At the optB86b-vdW on r2SCAN geometries level, vacancy-mediated Ge diffusion in TiSi₂ in Cmcm (Si-site substitution plus Si vacancy, a < c < b cell convention) (remark: the same calculation in r2SCAN missed its lab check) shows an activation energy of diffusion at a fixed vacancy concentration of 0.64 eV.
At the r2SCAN level, vacancy-mediated Y diffusion in HfC in Fm3̄m (Hf-site substitutional–vacancy pair, vacancy also on the Hf site) shows a Bader charge of Y (at the transition state) of 1.72 e, a magnetic moment of Y (at the transition state) of 0 μB, a relaxation volume (at the transition state) of 11.1 Å³ and a shortest Y-C distance (at the transition state) of 2.37 Å.